| compound | symmetry | system | method | remark | result |
|---|---|---|---|---|---|
| amorphous gallium zinc oxide with an atomic Ga:Zn ratio of 1:2 | - | O atom (bonded to 2 Ga and 1 Zn; 2.46 Å from the defect) at an O vacancy with one H 3.9 Å away (charge -1; as H on metal; the missing O was bonded to 1 Ga and 3 Zn; the metals nearest to the vacant site are Zn at 1.5 Å, Zn at 1.6 Å, Zn at 1.8 Å, Zn at 2.0 Å and Zn at 3.3 Å) | DFT (r2SCAN) | such values missed their lab check; a learned potential made the glass; metals trap two of the electrons, and in HSE06 such forms are almost never as stable as charge +1 | quadrupole coupling C_Q of ¹⁷O -4.56 MHz; field-gradient asymmetry η 0.84 |
| β-Si3N4 | P63/m | C on N's site next to a vacancy of N, on the N site with 3 Si neighbours at a mean 1.74 Å and the N site with 3 Si neighbours at a mean 1.74 Å, net spin 1 μB at charge -1 and 0 μB at charge -2, in a metastable form at charge -1 | HISS | the pair isn't bound at some charges; such values missed their lab check | relaxation energy (charge -1, from the geometry of charge -2) 1.04 eV; Huang Rhys factor (charge -1, from the geometry of charge -2) 23; effective phonon energy (charge -1, along the -1/-2 configuration coordinate) 39 meV; relaxation energy (charge -2, from the geometry of charge -1) 1.07 eV; Huang Rhys factor (charge -2, from the geometry of charge -1) 20; effective phonon energy (charge -2, along the -1/-2 configuration coordinate) 46 meV |
| rutile GeO2 | P42/mnm | Fe on Ge's site, charge 0, spin 1, about D2h symmetry, nucleus: O with 1 Fe at 1.87 Å and 2 Ge at 1.87 to 1.91 Å, 1.87 Å from the atom with the most spin, mean of 4 alike | hybrid DFT (HSE06) | - | isotropic ¹⁷O hyperfine coupling a -1.04 MHz; axial ¹⁷O hyperfine coupling b (A∥ = a + 2b) -5.92 MHz; quadrupole coupling eQVzz/h of ¹⁷O 7.59 MHz; field-gradient asymmetry η 0.15; net spin on the atom (in its Voronoi cell) 0.012 electrons; net p spin on the atom (in its PAW sphere) 0.008 electrons |
| SiH3Cl* dissociation into SiH3* and Cl* on Si-terminated TaSi2(10-12) with 7.9 preadsorbed Br atoms per nm² | - | 1.53 nm² cell | rev-vdW-DF2 | not checked against measurements; the surface itself rearranges; an adsorbed state may be short-lived; the layer rearranges into a lower form than its reference; the layer has a lower arrangement that the search missed; may include a further rebuilding of the surface | reaction energy (each species adsorbed separately) 1.16 eV |
| wurtzite ZnO | - | pair made of Mg replacing Zn and the Li interstitial, charge +1, Cs symmetry, atom: the defect's Li, with 3 O and 6 Zn as neighbours | DFT (r2SCAN) | - | on-site force constant (stiffest axis, with all other atoms held) 6.76 eV/Å²; on-site force constant (middle axis, with all other atoms held) 6.57 eV/Å²; on-site force constant (softest axis, with all other atoms held) 4.58 eV/Å² |
| thorium grain boundary diffusion in fcc iridium at the Σ9 (221)[1-10] symmetric tilt GB | - | - | RPBE | the same calculation in r2SCAN missed its lab check | activation energy including any defect formation (along [1-10]) 3.03 eV; activation energy including any defect formation (along [11-4]) 4.15 eV; activation energy in the easiest direction minus the bulk's 0.17 eV; activation energy in the easiest direction minus the bulk's, plus the segregation energy -2.93 eV |
| Ta | #229 | P interstitial, under 1 bar each of PH3 and H2, if no compound forms | DFT (r2SCAN) | not checked against measurements; beyond the dilute limit, so only a formal value | log10 of the solubility in P atoms per host atom (100 °C) -0.1; log10 of the solubility in P atoms per host atom (400 °C) 0.4; log10 of the solubility in P atoms per host atom (800 °C) 0.7 |
| Al-site Zr at the symmetric tilt grain boundary with (101) boundary plane and [010] tilt axis in θ-CuAl2 | - | substituting on the most compressed Al site, one solute atom per 0.92 nm² | DFT (r2SCAN) | not checked against measurements; a lower structure of the clean boundary exists | segregation energy from a substitutional site in bulk CuAl2 (negative if bound) 0.99 eV |
| α-cristobalite SiO2(101) slab bearing 4.9 single silanols (≡Si-OH) per square nanometer of surface | - | band of the O-C stretch of CH3 bonded to O (the lower in wavenumber of 2 such; one mode per cell) at the reacting site after the step Hf-O-H* + Ti(OMe)4 → Hf-O-Ti(OMe)3* + MeOH (earlier: HfCl4 binds at O-H and loses Cl as HCl, then H2O replaces the grafted group's Cl with OH, releasing HCl (three times)), 1.6 nm² cell | rev-vdW-DF2 | not checked against measurements; the product may have lower forms | infrared intensity (per cell, field normal to the surface) 2.4 km/mol |
| H interstitial in 1:4:1 (In:Ga:Zn) amorphous In-Ga-Zn oxide | - | 174-atom sample no. 6 | HISS + transition-state theory with r²SCAN prefactors | a learned potential made the glass; the activation energy is too high, to judge by measurements | log10 of the defect's diffusivity in cm²/s (charge +1, at 100 °C) -19.7; log10 of the defect's diffusivity in cm²/s (charge +1, at 200 °C) -15.8; log10 of the defect's diffusivity in cm²/s (charge +1, at 300 °C) -13.3; log10 of the defect's diffusivity in cm²/s (charge +1, at 400 °C) -11.5 |
| initially bare tetragonal SrTiO3(001), SrO-ended, after replacing 7.4 O per nm² by S | - | reaction O(surface) + H2S(g) → S(surface) + H2O(g), 1.21 nm² cell | HSE06//r²SCAN+rVV10 | not checked against measurements; a rebuilt layer, which a real surface needn't reach | mean reaction energy (from zero up to this coverage) -0.31 eV; mean reaction energy (from 5.0 per nm² up to this coverage) 0.71 eV |
| inward diffusion of F at the Ni-terminated δ-Ni2Si(100) surface | - | axes b < a < c, the most weakly bound atom of an adsorbed layer of 5.7 F atoms/nm² (3 per cell), with the others left on the surface, from its most stable site on the surface to that up to 2.15 Å deep | r²SCAN+rVV10 on rescaled rev-vdW-DF2 geometries | not checked against measurements; the saddle leads to a state with another adatom moved | overall barrier (without zero-point energy) 3.30 eV |
| single C atom inserted into amorphous Ru72B28 | - | mean over cells | r²SCAN on a learned potential's geometries | a learned potential made the glass; too high, as those sites weren't relaxed in DFT | median energy of its other sites above the most stable 1.68 eV |
| a Si dangling bond (backed by three Si) near the interface of Al2O3 on Si(001) | - | 0.5 Å into the Si from interface 2, the lower (001) face of Si against Al2O3, total charge 0, reaction: Si-H + H2O → Si-OH + H2 | r²SCAN+rVV10 | one path at one site in one model; not checked against measurements | energy of the transition state relative to the neutral passivated site alone and H2O in the gas 1.16 eV; energy of the final state relative to the neutral passivated site alone and H2O in the gas -0.99 eV |
| β-Ga2O3 | C2/m | S on O's site next to interstitial H, on the O site with 3 Ga neighbours at a mean 1.91 Å, net spin 0 μB at charge +3 and 1 μB at charge +2 | hybrid DFT (HSE06) | a lower electronic state was found; one charge is never the lowest (negative U); the pair isn't bound at some charges; one vibration describes it poorly; from an extrapolated curve; such barriers missed their lab check, and real ones can be far lower | classical capture barrier from the configuration-coordinate curves (electron capture at charge +3) 0.00 eV; Marcus capture barrier (electron capture at charge +3) 0.01 eV |
| reaction Mo(N(CH3)2)4(g) + 2 SiH4(g) → MoSi2(s) + 4 HN(CH3)2(g) + 2 H2(g) | - | - | rev-vdW-DF2 | this method missed its lab check, putting depositions too far uphill | electronic reaction energy -3.45 eV; reaction free energy with each gas at 1 bar (200 °C) -5.05 eV; reaction free energy with each gas at 1 bar (300 °C) -5.43 eV; reaction free energy with each gas at 1 bar (400 °C) -5.82 eV |